DFT results

PBEsol run on tetragonal Pb3SnTi2O9 [P4mm], -1% (001) biaxial strain finished: out-of-plane strain normal to (001) = 3.190 %
PBEsol run on tetragonal ordered Cd0.8Hg0.2Te [I-4], +1% (001) biaxial strain finished: out-of-plane strain normal to (001) = -1.368 %
PBE+D3(BJ) run on tetragonal BaSnF4, -0.8% (001) biaxial strain finished: out-of-plane strain normal to (001) = 1.025 %
PBE run on tetragonal ordered AlAs0.5Sb0.5 [P-4m2], +2% (001) biaxial strain finished: out-of-plane strain normal to (001) = -1.914 %
PBE run on HfZr3N4 [P4/mmm], +1.2% biaxial strain in the (001) plane finished: out-of-plane strain normal to (001) = -0.566 %
r2SCAN run on orthorhombic VNb2TaO8 [Cmm2], -1.5% (001) biaxial strain finished: out-of-plane strain normal to (001) = 1.450 %
r2SCAN run on ThPd2Si2 [I4/mmm], +1.6% biaxial strain in the (001) plane finished: out-of-plane strain normal to (001) = -1.715 %
PBEsol run on tetragonal ordered In0.5Al0.5Sb [P-4m2], -0.75% (001) biaxial strain finished: out-of-plane strain normal to (001) = 0.803 %
PBE run on emplectite CuBiS2, +2.4% (001) biaxial strain (remark: doubtful) finished: out-of-plane strain normal to (001) = -2.319 %
PBEsol run on AgO [P42/mmc], +1.5% biaxial strain in the (001) plane finished: out-of-plane strain normal to (001) = -1.531 %
PBE run on tetragonal NbCrN [P4/nmm], -1.2% (001) biaxial strain finished: out-of-plane strain normal to (001) = 0.695 %
PBEsol run on tetragonal PbTiO3 [P4mm], +1.5% (001) biaxial strain finished: out-of-plane strain normal to (001) = -3.353 %
PBEsol run on tetragonal ordered Sc0.6In0.4N [I4/mmm], -2% (001) biaxial strain finished: out-of-plane strain normal to (001) = 1.588 %
PBE run on kesterite Cu2ZnSnSe4, +2% (001) biaxial strain finished: out-of-plane strain normal to (001) = -2.420 %
PBE run on CoNi2Cu [P4mm], -2% biaxial strain in the (001) plane finished: out-of-plane strain normal to (001) = 2.373 %
PBE run on tetragonal AlInMnNi [P4/mmm], +2% (001) biaxial strain finished: out-of-plane strain normal to (001) = -2.399 %